We ran r²SCAN+rVV10 on the etch step *Ru + *O → RuO(g) (the Ru is an adatom, and takes O from the terrace) on O-covered Ru(0001) (1.0 O atoms per nm² on the terrace) (surface area of 1.01 nm² per cell) (remark: not checked against measurements; its electronic state is in doubt; the open-shell product is less sure) and found that its net reaction energy after product desorption is 5.48 eV, its energy change on desorption of the gaseous product is 5.15 eV and its E_des of the product from its lowest-energy adsorbed state found is 5.30 eV.
When the reaction OctPO3H2 → C8H18O3P* + H* (by O-H scission; OctPO3H2 = octylphosphonic acid) on bare Mo(110) (1.54 nm² cell) is calculated with optB88-vdW//r²SCAN+rVV10 (remark: not checked against measurements), the annealed-surface reaction energy, separated reactants to adsorbed products is -3.92 eV.